Compound, Space group, System, Theory, Remark, Result
"GaMe3 adsorbed on bare θ-TaN(0001), ending in Ta", -, "coverage 1.12 per nm², intact", r2SCAN+rVV10, "this method missed its lab check; the surface is metastable, as it has a lower form; at best metastable, as a reacted form is lower in r2SCAN+rVV10", adsorption energy (negative if bound) -2.54 eV
4H-silicon carbide, P63mc, "hafnium atom occupying a silicon lattice site, 4H polytype, quasi-cubic (k) Si site, neutral, 1e20 defects/cm³", PBEsol (partly with r2SCAN force constants) + T-matrix and Boltzmann transport, "the same calculation in r2SCAN missed its lab check; from a small supercell, whose images affect the defect strongly", mean phonon-defect scattering rate (2 THz) 7.0 ns⁻¹; mean phonon-defect scattering rate (3 THz) 490 ns⁻¹; mean phonon-defect scattering rate (4 THz) 300 ns⁻¹; mean phonon-defect scattering rate (6 THz) 74 ns⁻¹; mean phonon-defect scattering rate (8 THz) 78 ns⁻¹; mean phonon-defect scattering rate (12 THz) 75 ns⁻¹
3C polytype of SiC (F-43m) in which antimony substitutes for 0.926% of the carbon atoms (4.5×10²⁰ dopants per cm³), -, "periodic array of neutral dopants, at the undoped r2SCAN lattice", r2SCAN, not checked against measurements, mean linear lattice strain if the cell were freed 0.327 %; linear lattice strain per dopant density 7.31 Å³; computed change in the band gap from the dopants' lattice strain alone 0.006 eV
the reaction Ti(CH3CH(CH3)O)4(g) + 3 Al(CH3CH(CH2)CH3)3(g) → Al3Ti(s) + 9 CH3C(CH2)CH3(g) + 4 CH3C(CH3)O(g) + 13/2 H2(g), -, -, r2SCAN+rVV10//rev-vdW-DF2, "this method missed its lab check, putting depositions too far uphill", electronic reaction energy 13.10 eV; reaction free energy with each gas at 1 bar (200 °C) 0.07 eV; reaction free energy with each gas at 1 bar (300 °C) -2.23 eV; reaction free energy with each gas at 1 bar (400 °C) -4.53 eV
formation of the Br⁺ fragment ion from gaseous WCl2Br2⁺ by neutral loss of WCl2Br, -, -, ωB97M-V//ωB97X-D3(BJ), not checked against measurements, dissociation energy at 0 K 6.72 eV
"aqueous reaction Si(OH)3-NH2 + OH⁻ (Si–N scission, SiN_x cluster model)", -, "4 further explicit waters, etchant at 1 mol/L, an alternative to the lowest path found, associative path", PBE0-D3(BJ)/SMD//B3LYP-D4, this method missed its lab check; ωB97M-V's Si-N barriers are far below those from measured etch rates, Gibbs energy barrier at 25 °C (largest rise from the reactants or any minimum reached first) 58.0 kJ/mol
polar orthorhombic phase (Pca21) of bulk Hf0.5Zr0.5O2, -, "ordered alloy, at -2% biaxial strain in its (001) plane", PBEsol on r2SCAN+rVV10 geometries, not checked against measurements, optical permittivity normal to (001) 5.24
amorphous In-Ga-Zn-O (In:Ga:Zn = 2:1:2), -, "random O atom, defect-free", LAK with a full core hole on r2SCAN geometries, such values missed their lab check; a learned potential made the glass, "scatter (1σ) of the centroid of the O K-edge absorption (over 32 sites) 0.30 eV; centroid of the O K-edge absorption (over 528 to 548 eV, with 1 eV broadening, calibrated to ZnO's measured peak, mean over the 4 sites where it's bonded to 2 Ga and 1 Zn) 538.75 eV; centroid of the O K-edge absorption (over 528 to 548 eV, with 1 eV broadening, calibrated to ZnO's measured peak, mean over the 3 sites where it's bonded to 1 Ga and 3 Zn) 538.60 eV; centroid of the O K-edge absorption (over 528 to 548 eV, with 1 eV broadening, calibrated to ZnO's measured peak, mean over the 5 sites where it's bonded to 2 In and 2 Zn) 538.32 eV; centroid of the O K-edge absorption (over 528 to 548 eV, with 1 eV broadening, calibrated to ZnO's measured peak, mean over the 4 sites where it's bonded to 3 In and 1 Zn) 538.25 eV; centroid of the O K-edge absorption (over 528 to 548 eV, with 1 eV broadening, calibrated to ZnO's measured peak, mean over the 4 sites where it's bonded to 1 In, 1 Ga and 1 Zn) 538.49 eV"
coherent epitaxial Rh film on Pt(111), -, 1 monolayer, r2SCAN+rVV10, the slab's magnetism may be an artefact, work function 5.17 eV; shortest distance from the first layer to substrate Pt 2.70 Å; Bader charge per atom of the first layer 0.06 e; magnitude of the top layer's Hirshfeld spin moment per atom 1.25 μB; top layer's d-band centre relative to the Fermi level -1.76 eV
amorphous InGaZnO4 of low density (5.53 g/cm³), -, "Ga atom (bonded to 4 O; 3.01 Å from the defect) at interstitial H (charge -1; as a hydroxyl; nearest metals Zn at 2.5 Å, Ga at 2.6 Å, In at 2.7 Å, Zn at 2.8 Å and Ga at 3.0 Å)", LAK on r2SCAN geometries, "such values missed their lab check; a learned potential made the glass; the structure isn't a minimum in HSE06; metals trap two of the electrons, and in HSE06 such forms are almost never as stable as charge +1; includes a lasting rearrangement of the glass; the sign means little, as η is near 1", quadrupole coupling C_Q of ⁷¹Ga -15.8 MHz
amorphous SiO2 between Mo(110) electrodes with 1.8 more O per nm², -, Si atom (bonded to 4 O at 1.61 to 1.68 Å; 4.5 Å into the amorphous SiO2 from the electrode's outer plane) in a stack, LAK ΔSCF on r2SCAN geometries, "atoms' shifts narrowly missed their lab check; one small model of the interface; the stack has a lower, rebuilt form; the oxide's binding energies are probably too high", "core-level Si 2p binding energy (from the Fermi level, calibrated to one measured line) 103.92 eV"
otherwise H-terminated Si(001)-2×1, -, "band of the bend of GeH bonded to Ge and two Si (4 modes per cell) at the reacting site after the step Cl* + H* → HCl(g) (with one atom from each of two neighbouring top atoms that aren't dimerised (GeH-Cl and GeH-H); each site atom also has an outer H), 2.4 nm² cell", PBEsol, the product may have lower forms, harmonic wavenumber (intensity-weighted mean) 543 cm-1
"dissociative electron ionisation of an isolated SnFI2 molecule giving neutral SnFI, I⁺ and 2 outgoing electrons", -, -, CCSD(T)//ωB97X-D3(BJ), not checked against measurements, thermochemical threshold energy at 0 K 11.01 eV
amorphous Ga-Zn oxide (Ga:Zn = 5:1), -, "H atom (neighbours Ga at 2.02 Å (which has 4 O); nearest O at 1.88 and 2.27 Å) with the most spin in its sphere at interstitial H (charge 0; as H on metal; nearest metals Ga at 2.0 Å, Ga at 2.4 Å, Ga at 2.9 Å, Ga at 3.0 Å and Ga at 3.0 Å)", LAK on r2SCAN geometries, a learned potential made the glass; this form is never the stable one in HSE06, net s spin on the atom (in its PAW sphere) 0.301 electrons
gaseous ZrCl(NH2)⁻, -, "doublet, anion of: amidochlorozirconium", ωB97X-D3(BJ), -, zero-point energy 0.645 eV; lowest harmonic wavenumber 73 cm-1; highest harmonic wavenumber 3665 cm-1
amorphous In-Ga-Zn-O (In:Ga:Zn = 2:1:1), -, "O atom (bonded to 1 In, 1 Ga and 1 Zn; 1.77 Å from the defect) at interstitial H (charge -1; as a hydroxyl; nearest metals Zn at 2.4 Å, Zn at 2.5 Å, In at 2.6 Å, In at 2.8 Å and In at 3.0 Å)", r2SCAN, "not checked against measurements; a learned potential made the glass; metals trap two of the electrons, and in HSE06 such forms are almost never as stable as charge +1; without the cell's charged background, about 0.2 eV higher per unit of positive charge; with the core hole its sign may differ", initial-state O 1s binding-energy shift (relative to its element's mean in the defect-free film) 0.08 eV; initial-state O 1s binding-energy shift (relative to the same atom without the defect) 0.15 eV
gas-phase negative ion formation via e⁻ + SnFBr3 → SnFBr2⁻ + Br, -, -, PBE0-D3(BJ)//ωB97X-D3(BJ), not checked against measurements, thermochemical threshold energy at 0 K -1.00 eV
borosilicate glass with four B to 15 Si (modelled as Si30B8O72), -, "reaction B-O + H2O → B-OH + H-O of one molecule with one B-O bond, at one 1.37 Å bond picked for a low product, with the attacked B bonded to 3 O, and the leaving O to 2 B at an angle of 130° to the bond", r2SCAN+rVV10, not checked against measurements; the glass is a bond-switching model, energy of the molecule beside the bond before it reacts (relative to the free gas and the empty glass) -0.49 eV
wurtzite ZnO, P63mc, "Al on Zn's site, charge +1, no free-carrier scattering, 1e20 defects/cm³", r2SCAN + T-matrix and Boltzmann transport, this method missed its lab check on dopants that give free carriers; the defect's scattering is probably a little low; the longest shear waves are probably too slow, mean phonon-defect scattering rate (0.5 THz) 0.025 ns⁻¹; mean phonon-defect scattering rate (1 THz) 0.32 ns⁻¹
step MoF5* + Si* → MoF4* + SiF* on the Si-terminated (112) facet of the tetragonal phase of MoSi2, -, -, RPBE//rev-vdW-DF2, further bonds break past the saddle, activation barrier from the separately adsorbed reactants 0.65 eV
gaseous RhF3, -, name: rhodium trifluoride, binary-encounter-Bethe (BEB) theory on Hartree-Fock orbitals with an ωB97M-V threshold, not checked against measurements; Hartree-Fock's electronic state may differ from DFT's, peak total electron-impact ionization cross section 6.82 Å²; electron energy at the peak of the ionization cross section 119 eV
isolated cesium atom on a free-standing hexagonal BN monolayer with a single nitrogen vacancy, -, -, rev-vdW-DF2 on r2SCAN+rVV10 geometries, not checked against measurements; assumes that the spin changes freely, barrier to pass through the sheet from where it lands (from above) 10.08 eV; barrier to pass through the sheet from where it lands (from below) 10.08 eV
the gas-phase dissociative electron attachment e⁻ + SiF2(SMe) → SiF2 + SMe⁻, -, -, B2GP-PLYP-D3(BJ)//ωB97X-D3(BJ), not checked against measurements, thermochemical threshold energy at 0 K -0.07 eV
reaction Ti(N(CH3)2)4(g) + 1/2 [AlI3]2(g) + 3/2 H2(g) → TiAl(s) + 2 HN(CH3)2(g) + 2 CH3NCH2(g) + 3 HI(g), -, -, ωB97M-V with measured sublimation enthalpies and rev-vdW-DF2's formation energy of the solid, this method missed its lab check, reaction enthalpy at 298 K 5.69 eV
"rs-MgO (16-f.u. supercell, 4 Mg replaced with Be)", -, "one quasi-random cell, (001) film at -1% biaxial strain, space group P1, pseudocubic axes a ≤ b, single domain at 0 K and fixed strain", r2SCAN+rVV10 with PBEsol's Born charges and ε∞, "not checked against measurements; r2SCAN+rVV10 misses the rise in permittivity seen in real (Be,Mg)O films", "permittivity between fields of ±1 MV/cm (normal to the film) 10.8; polarization induced by 1 MV/cm (normal to the film, in the stiffer sense) 0.86 μC/cm²; energy density stored at 1 MV/cm (normal to the film, in the stiffer sense) 0.43 J/cm³"
wurtzite AlN with Mg on 25% of the cation sites and Ta on 12.5% of the cation sites, -, "(0001) film at +3% biaxial strain, one quasi-random Al30Mg12Ta6N48 cell, single domain", r2SCAN+rVV10, not checked against measurements, "piezoelectric constant e31 -0.45 C/m²; piezoelectric constant e15 -0.07 C/m²; piezoelectric constant e31,f of a clamped film -3.39 C/m²"
(100) face of bare copper, -, "ordered monolayer of the carboxylic acid C11H5F17O2 (R-COOH → RCOO* + ½ H2, R = 1H,1H,2H,2H-perfluorodecyl), 2.63 molecules per nm², 1 per cell", BEEF-vdW on rev-vdW-DF2 geometries, not checked against measurements, "reaction energy per molecule (from the uncoated surface and the gas, negative if favourable) -1.44 eV; work function of the uncoated surface 4.74 eV"
"shorted Hf0.5Zr0.5O2-based FeCAP (Pca21 phase, (111) orientation) with CoSi2(111) electrodes terminated by silicon", -, "6 cation planes thick, ordered alloy, fluorite-type CoSi2 strained to fit the film, abrupt single-domain model, polarization counted from cubic fluorite", PBEsol on r2SCAN+rVV10 geometries, the same calculation in HSE06 missed its lab check, electron barrier (interface that the polarization points away from) 1.24 eV; electron barrier (interface that the polarization points toward) 1.28 eV; hole barrier (interface that the polarization points away from) 2.81 eV; hole barrier (interface that the polarization points toward) 2.77 eV
"polar orthorhombic (Pca21) HfO2 with Gd on 3.12% of the cation sites, Sc on 3.12% of the cation sites and compensating vacancies on 1.56% of the O sites", -, "stress-free, one quasi-random Hf30GdScO63 cell", LDA, not checked against measurements, lattice constant a 5.186 Å; lattice constant b 4.990 Å; lattice constant c 5.021 Å
"Ge–O bond scission in aqueous Ge(OH)3-OGe(OH)3, a molecular model of GeO2, by H2O with the aid of NH3", -, "3 further explicit waters, etchant at 1 mol/L, associative path", B3LYP-D4/C-PCM, this method missed its lab check, Gibbs energy rise at 25 °C (between the two points that set ωB97M-V's barrier) 16.1 kJ/mol
cyclo[CCH(O)CH2CH2CCHCH2CH] adsorbed on Ru(0001), -, -, rev-vdW-DF2, -, shortest bond from adsorbate O to surface Ru 1.96 Å; shortest bond from adsorbate C to surface Ru 2.09 Å; O-C bond length within the adsorbate 1.42 Å; longest C-C bond length within the adsorbate 1.54 Å
gas-phase reaction Pt(MeCp)Me3 + H2 → PtHMe3 + MeCpH, -, -, transition-state theory on ωB97M(2)//PBE0-D3(BJ), "not checked against measurements; the saddle lies below the separated products; a species has a lower, rearranged form; oxidative addition wasn't searched", log10 of the rate per molecule in s⁻¹ under 100 Pa of the co-reactant (200 °C) -15.6; log10 of the rate per molecule in s⁻¹ under 100 Pa of the co-reactant (300 °C) -12.2; log10 of the rate per molecule in s⁻¹ under 100 Pa of the co-reactant (400 °C) -9.8